According to DD-RSH-CAM, Ru on Mg's site in MgAl2O4 spinel (Fd-3m) has a d_min(Ru–O), q = +4 of 1.73 angstrom, a magnitude of the Ru displacement from its lattice site for defect charge +4 of 0.00 angstrom, a d_min(Ru–O), q = +3 of 1.79 angstrom, a magnitude of the Ru displacement from its lattice site for defect charge +3 of 0.01 angstrom, a d_min(Ru–O), q = +2 of 1.87 angstrom and a magnitude of the Ru displacement from its lattice site for defect charge +2 of 0.00 angstrom.
At the r2SCAN level, a Ru-for-Ti substitution (Ru_{Ti}) in rhombohedral BaTiO₃ shows a d_min(Ru–O), q = -2 of 2.09 angstrom and a magnitude of the Ru displacement from its lattice site for defect charge -2 of 0.13 angstrom.